{"compound": "rubidium hydride (RbH)", "space_group": "R3m, #160", "system": "fixed CsH cell", "method": "DFT (PBEsol)", "remark": "without LO-TO splitting", "highest zone-center phonon frequency [cm-1]": 654}
{"compound": "MgSc2SiO6", "space_group": "R-3, #148", "method": "r2SCAN meta-GGA", "remark": "without LO-TO splitting", "highest zone-center phonon frequency [cm-1]": 763}
{"compound": "Au3TaSe4", "space_group": "P-43m", "method": "DFT-LDA", "remark": "without LO-TO splitting", "highest zone-center phonon frequency [cm-1]": 237}
{"compound": "CuTlO2", "space_group": "R-3m, #166", "method": "DFT (PBEsol)", "remark": "without LO-TO splitting", "highest zone-center phonon frequency [cm-1]": 615}
{"compound": "Cd2Be2S3Se", "space_group": "Amm2, #38", "system": "under 7.5 GPa pressure", "method": "r2SCAN meta-GGA", "remark": "without LO-TO splitting", "highest zone-center phonon frequency [cm-1]": 587}
{"compound": "BeCdO2", "space_group": "I-42d, #122", "system": "under 12 GPa pressure", "method": "DFT (PBEsol)", "remark": "without LO-TO splitting", "highest zone-center phonon frequency [cm-1]": 795}
{"compound": "Sc2GeSb2Te7", "space_group": "P-3m1", "system": "-1% biaxial strain in the (0001) plane", "method": "r2SCAN+rVV10", "remark": "without LO-TO splitting", "highest zone-center phonon frequency [cm-1]": 248}
{"compound": "sodium tetraselenophosphate (Na3PSe4)", "space_group": "Pmn21, #31", "method": "r2SCAN meta-GGA", "remark": "without LO-TO splitting", "highest zone-center phonon frequency [cm-1]": 443}
{"compound": "LaTeF", "space_group": "P-6m2, #187", "method": "PET-MAD-S 1.6 (machine-learned potential)", "remark": "without LO-TO splitting", "highest zone-center phonon frequency [cm-1]": 244}
{"compound": "MgLa2Y", "space_group": "P4mm, #99", "system": "+1.6% (001) biaxial strain, out-of-plane dimension fixed", "method": "SOGGA", "remark": "without LO-TO splitting", "highest zone-center phonon frequency [cm-1]": 201}
{"compound": "ScRhNiIn", "space_group": "F-43m", "method": "PET-OMat-S (machine-learned potential)", "remark": "without LO-TO splitting", "highest zone-center phonon frequency [cm-1]": 227}
{"compound": "PbTiF6", "space_group": "Fm-3m, #225", "method": "r2SCAN meta-GGA", "remark": "without LO-TO splitting", "highest zone-center phonon frequency [cm-1]": 633}
{"compound": "AuNi2Zn", "space_group": "I-4m2, #119", "method": "r2SCAN meta-GGA", "remark": "without LO-TO splitting", "highest zone-center phonon frequency [cm-1]": 229}
{"compound": "AgF2H", "space_group": "P63/mmc, #194", "system": "under +1.5% shear between [1-100] and [0001]", "method": "DFT (PBEsol)", "remark": "without LO-TO splitting", "highest zone-center phonon frequency [cm-1]": 2133}
{"compound": "TaNb3AsBi3", "space_group": "Pmm2, #25", "system": "+2.4% uniaxial strain parallel to [010]", "method": "r2SCAN meta-GGA", "remark": "without LO-TO splitting", "highest zone-center phonon frequency [cm-1]": 239}
{"compound": "AgHg2GaTe4", "space_group": "I-42m", "method": "MACE-MPA-0 (machine-learned potential)", "remark": "without LO-TO splitting", "highest zone-center phonon frequency [cm-1]": 165}
{"compound": "ReRh2", "space_group": "Cmcm, #63", "method": "DFT (PBEsol)", "remark": "without LO-TO splitting", "highest zone-center phonon frequency [cm-1]": 264}
{"compound": "RuPt3", "space_group": "Pm-3m, #221", "method": "r2SCAN meta-GGA", "remark": "without LO-TO splitting", "highest zone-center phonon frequency [cm-1]": 193}
{"compound": "Cs2SrMg2S4", "space_group": "C2/m", "method": "HSE06 hybrid DFT", "remark": "without LO-TO splitting", "highest zone-center phonon frequency [cm-1]": 390}
{"compound": "Nb4Mo3Pt", "space_group": "Pmmm, #47", "method": "HSEsol", "remark": "without LO-TO splitting", "highest zone-center phonon frequency [cm-1]": 271}
{"compound": "beta-gallium sesquioxide", "space_group": "C2/m, #12", "system": "-2% uniaxial strain parallel to [010]", "method": "DFT (PBEsol)", "remark": "without LO-TO splitting", "highest zone-center phonon frequency [cm-1]": 740, "experimental value": "unstrained Ga2O3 (β, C2/m): highest zone-centre phonon 766.7 cm⁻¹ (298 K, Ag(10), highest Raman-active mode)"}
{"compound": "WMoS4", "space_group": "P-6m2, #187", "system": "uniaxial [11-20] strain of -3%, laterally clamped", "method": "BEEF-vdW", "remark": "without LO-TO splitting", "highest zone-center phonon frequency [cm-1]": 461}
{"compound": "Na2CdSnSTe3", "space_group": "Cm, #8", "system": "fixed Na2ZnSnSTe3 cell", "method": "r2SCAN meta-GGA", "remark": "without LO-TO splitting", "highest zone-center phonon frequency [cm-1]": 329}
{"compound": "In5AlP4As2", "space_group": "P3m1", "method": "PET-OMat-S (machine-learned potential)", "remark": "without LO-TO splitting", "highest zone-center phonon frequency [cm-1]": 416}
{"compound": "ScAg5Si", "space_group": "P4/mmm, #123", "method": "PET-MAD-S 1.6 (machine-learned potential)", "remark": "doubtful: it relaxed to a cell whose proportions differ from the given one's by over 8%; without LO-TO splitting", "highest zone-center phonon frequency [cm-1]": 254}
{"compound": "Mn3ZnC", "space_group": "Pm-3m, #221", "method": "r2SCAN meta-GGA", "remark": "without LO-TO splitting", "highest zone-center phonon frequency [cm-1]": 663}
{"compound": "VRh", "space_group": "Cmmm, #65", "method": "HSE06 hybrid DFT", "remark": "without LO-TO splitting", "highest zone-center phonon frequency [cm-1]": 367}
{"compound": "Nb2AuC", "space_group": "R-3m, #166", "method": "DFT (PBEsol)", "remark": "without LO-TO splitting", "highest zone-center phonon frequency [cm-1]": 666}
{"compound": "LiBeAs", "space_group": "P4/nmm, #129", "method": "DFT (PBEsol)", "remark": "without LO-TO splitting", "highest zone-center phonon frequency [cm-1]": 565}
{"compound": "Ca2AgSi", "space_group": "Fm-3m", "method": "PET-OMAD-S (machine-learned potential)", "remark": "without LO-TO splitting", "highest zone-center phonon frequency [cm-1]": 220}
{"compound": "K2CdBr2Cl2", "space_group": "C2/m", "system": "-2.25% biaxial strain in the (001) plane", "method": "DFT-LDA", "remark": "without LO-TO splitting", "highest zone-center phonon frequency [cm-1]": 236}
{"compound": "Mg2NiN2", "space_group": "C2/m", "system": "+3% biaxial strain in the (001) plane", "method": "DFT (PBEsol)", "remark": "without LO-TO splitting", "highest zone-center phonon frequency [cm-1]": 720}